DFT results

Cu2SnSe2S (No. 36); DFT (r2SCAN); volumetric mass density 5.44 g/cm3; formation energy ΔE_cp relative to the most competing phases 40 meV per atom; atomization energy per atom 3.52 eV per atom; density of states at the Fermi energy 0.01 per eV per atom
Na-Pt-Be compound NaPt5Be4 (No. 123); Ziman's formula (on r2SCAN's electron-phonon coupling, with PBEsol's spin-orbit correction); temperature coefficient of the phonon-limited resistivity at 300 K (r2SCAN, with any spin-orbit correction) 0.387 % per K
ThCr2B6 (Immm); DFT (r2SCAN); intermediate-to-maximum principal plasma frequency ratio 0.80; planar-surface α_s 41 %; daylight transmittance at a film thickness of 200 nm 0.00 %; negative of the ratio of the real to the imaginary part of the permittivity at 555 nm 0.00; optical reflectance for 555 nm light 52 %; reflectivity difference ΔR between polarisations at λ = 555 nm 12 points
Sc-Co-Al compound Sc2Co2Al (No. 71); DFT (r2SCAN); net magnetic moment μ 0.00 μB/atom
ZrSiO3 (R-3); strained cells' stresses (r2SCAN+U+rVV10); longitudinal modulus used as AMSET input 187 GPa
magnesium zinc platinum oxide MgZnPtO4 (No. 74); DFT (r2SCAN); κ_lat along the a axis at 300 K from the phonon Boltzmann equation in r2SCAN 26.78 W m⁻¹ K⁻¹; b-axis lattice thermal conductivity at 300 K from the Boltzmann transport equation with r2SCAN 49.03 W m⁻¹ K⁻¹; lattice thermal conductivity along [001] at 300 K obtained by solving the BTE with r2SCAN force constants 28.88 W m⁻¹ K⁻¹; phonon mean free path at which the normalized cumulative κ_L reaches 0.5 (BTE with r2SCAN, T = 300 K) 195.9 nm; directionally averaged lattice thermal conductivity κ_l at 300 K for a monoisotopic composition (Peierls–Boltzmann equation, r2SCAN) 35.70 W m⁻¹ K⁻¹; 4-phonon to total scattering rate ratio for heat-carrying modes (phonon BTE, r2SCAN, 300 K) 6.0 %
CaTi(BO3)2 (01-12) surface (No. 148); DFT (r2SCAN); valence band maximum below the vacuum level 7.66 eV
kappa-phase Zr9Mo4O3; hybrid DFT (HSE06); volumetric mass density 7.63 g/cm3; formation energy ΔE_cp relative to the most competing phases 2 meV per atom
mercury beryllium telluride Hg3BeTe4 (No. 215), (100) face; DFT (r2SCAN); specific surface energy 0.16 J/m^2
GaMo4Te4Se4 (No. 216); DFT (r2SCAN); ΔE_f -0.55 eV per atom
NbMoGaC (P-3m1); isotropic Eliashberg theory in r2SCAN; T_c (isotropic Migdal–Eliashberg) 7.0 K
cadmium beryllium telluride Cd2BeTe3 (No. 36); DFT (r2SCAN); ΔE_f -0.52 eV per atom